First-principles data

With HSE06 ΔSCF on r²SCAN geometries, we obtain for an O atom (of a hydroxyl; neighbours Zn at 2.05 Å (which has 5 O), Zn at 2.06 Å (5 O), In at 2.21 Å (6 O); H at 0.985 Å; 0.98 Å from the defect) at interstitial H (charge -1; as a hydroxyl; nearest metals In at 2.3 Å, In at 2.5 Å, Zn at 2.5 Å, Zn at 2.6 Å and Zn at 2.7 Å) in amorphous In-Ga-Zn oxide (In:Ga:Zn = 2:1:3) (remark: a learned potential made the glass; metals trap two of the electrons, and in HSE06 such forms are almost never as stable as charge +1; without the cell's charged background, about 0.2 eV higher per unit of positive charge) a XPS chemical shift ΔE<sub>b</sub> of the O 1s level relative to its mean in the defect-free film of 0.63 eV. Calculations on a Ga atom (neighbours O at 1.84, 1.88 and 1.98 Å; H at 1.61 and 1.78 Å; nearest metal Ga at 3.06 Å; 1.58 Å from the defect) at an O vacancy holding two H (charge 0; as two H on metals; the missing O was bonded to 3 Ga; nearest metals Ga at 1.6 Å, Ga at 2.0 Å, Ga at 2.1 Å, Ga at 3.0 Å and Ga at 3.6 Å) in Ga<sub>2</sub>O<sub>3</sub> with an amorphous structure with LAK on r²SCAN geometries (remark: such values missed their lab check; a learned potential made the glass) yield a ⁷¹Ga quadrupolar coupling constant C_Q of -14.5 MHz and an asymmetry parameter η of the electric field gradient tensor of 0.70. With G0W0@ωB97X-D3(BJ)//ωB97X-D3(BJ), we obtain for gaseous WO2S (name: dioxosulfidotungsten) (remark: not checked against measurements) an E<sub>B</sub> of occupied level 1 (numbered from the HOMO, degenerate levels grouped) of 9.9 eV, an E<sub>B</sub> of occupied level 2 (numbered from the HOMO, degenerate levels grouped) of 10.5 eV, an E<sub>B</sub> of occupied level 3 (numbered from the HOMO, degenerate levels grouped) of 11.6 eV, an E<sub>B</sub> of occupied level 4 (numbered from the HOMO, degenerate levels grouped) of 11.7 eV, an E<sub>B</sub> of occupied level 5 (numbered from the HOMO, degenerate levels grouped) of 13.2 eV and an E<sub>B</sub> of occupied level 6 (numbered from the HOMO, degenerate levels grouped) of 13.4 eV. With DFT-PBEsol, we obtain for a 2-atom Nb cluster on Si(111), with one CH3 on each top Si atom (lowest form found, unreacted with the surface) (remark: the same calculation in r2SCAN+rVV10 missed its lab check; rests on an intact structure that is metastable against reacting with the surface; the program warned about an electronic state) an E<sub>b</sub>/n relative to isolated gas-phase atoms (positive = bound) of 2.94 eV.